Calculations on AgInSe2 (space group R-3m) (-1.5% strain applied along the [1-100] axis) with DFT (r2SCAN) yield a N(E) within ~0.2 eV of E_F of 0.220 states/eV per atom, an average band velocity magnitude at E_F of 3.470 10⁵ m/s, an energy difference ΔE with respect to the unstrained lattice of 1.273 meV/atom and a uniaxial tensile stress (negative in compression) of -1.206 GPa.

Calculations on Cu2CdSnSTe3 (space group Cm) (1 GPa) with DFT (PBEsol) yield a N(E) within ~0.2 eV of E_F of 0.048 states/eV per atom.

Calculations on Lu3As2S (space group P-3m1) (with the lattice vectors of Sc3As2S) with DFT (r2SCAN) yield a N(E) within ~0.2 eV of E_F of 0.208 states/eV per atom, a polarization-averaged intraband plasma energy of 4.748 eV, an unscreened plasma energy in the basal plane of 4.967 eV, a c-axis Drude plasma frequency of 4.279 eV, a ⟨ρλ⟩ (orientational average) of 19.81 10⁻¹⁶ Ω m² and an ab-plane ρ × λ of 18.17 10⁻¹⁶ Ω m².

With hybrid DFT (HSE06), we obtain for EuPtAgGe2 (space group I-4m2) (remark: not the ground state) a N(E) within ~0.2 eV of E_F of 0.391 states/eV per atom, a near-E_F spin polarization of -2.59 %, a Hill-averaged shear modulus G_H of 37.58 GPa, a Hill Young's modulus E_H of 98.54 GPa, a C11 of 144.7 GPa and a C12 of 37.93 GPa.

Calculations on Fe7Al2 (space group P-3m1) (under biaxial strain of +2.4% in the (0001) plane) with r²SCAN+rVV10 yield a N(E) within ~0.2 eV of E_F of 0.499 states/eV per atom, a near-E_F spin polarization of -39.77 % and a largest local magnetic moment (spin contribution) of 2.668 μ_B.

Calculations on SrAu5Zn (space group I-4m2) with DFT (PBEsol) (remark: doubtful) yield a N(E) within ~0.2 eV of E_F of 0.400 states/eV per atom.

Calculations on B2 CoGa (space group Pm-3m) with rSCAN yield a N(E) within ~0.2 eV of E_F of 0.627 states/eV per atom and an average band velocity magnitude at E_F of 2.521 10⁵ m/s.

With r²SCAN+SOC, we obtain for Hf2WAl3 (space group R-3m) a N(E) within ~0.2 eV of E_F of 0.577 states/eV per atom.

With BEEF-vdW, we obtain for TaRu2Si (space group P4/mmm) a N(E) within ~0.2 eV of E_F of 0.663 states/eV per atom and an average band velocity magnitude at E_F of 4.479 10⁵ m/s.

With hybrid DFT (HSE06), we obtain for VAu5 (space group P4/mmm) (remark: not the ground state; doubtful) a N(E) within ~0.2 eV of E_F of 0.470 states/eV per atom.

With DFT (PBEsol), we obtain for CeSH (space group P6_3/mmc) a N(E) within ~0.2 eV of E_F of 2.014 states/eV per atom, a near-E_F spin polarization of 88.25 % and a largest local magnetic moment (spin contribution) of 0.752 μ_B.

With hybrid DFT (HSE06), we obtain for WRu2Co (space group P4/mmm) a N(E) within ~0.2 eV of E_F of 0.490 states/eV per atom and an average band velocity magnitude at E_F of 5.616 10⁵ m/s.

Calculations on Y6O (space group P-31m) with hybrid DFT (HSE06) yield a N(E) within ~0.2 eV of E_F of 1.154 states/eV per atom.

Calculations on Zr2TiTe6 (space group C2/m) with r²SCAN+rVV10 yield a N(E) within ~0.2 eV of E_F of 0.288 states/eV per atom.

With DFT (r2SCAN), we obtain for TaMo6 (space group R-3m) ((0001) plane strained biaxially by +2%, remaining dimensions unchanged) a N(E) within ~0.2 eV of E_F of 0.495 states/eV per atom, an energy difference ΔE with respect to the unstrained lattice of 22.16 meV/atom and a ⟨σ_∥⟩ (tension positive) of 10.66 GPa.

With DFT (PBEsol), we obtain for TaVCo2Sb2 (space group P-4m2) a N(E) within ~0.2 eV of E_F of 0.841 states/eV per atom, a near-E_F spin polarization of 89.48 % and a largest local magnetic moment (spin contribution) of 1.725 μ_B.